Computed values

compound, case, functional, remark, net areal density of Rh atoms added per cycle at 100 °C [atoms/nm²], net areal density of Rh atoms added per cycle at 200 °C [atoms/nm²], net areal density of Rh atoms added per cycle at 300 °C [atoms/nm²]
"thermal ALD of Rh on Rh(111) from Rh(EtCp)(cod), then O2, then H2", "doses: 10 Pa for 2 s then 100 Pa for 10 s then 100 Pa for 10 s, with 5 s purges, cod: 1,5-cyclooctadiene", a mean-field microkinetic model on RPBE//rev-vdW-DF2 (worse than guessing on published processes), "this model missed its lab check; the model has no sink for the precursor's carbon, so any that stays limits growth; no growth of Rh; that may be false, as this functional puts deposition too far uphill", 0.00, 0.00, 0.00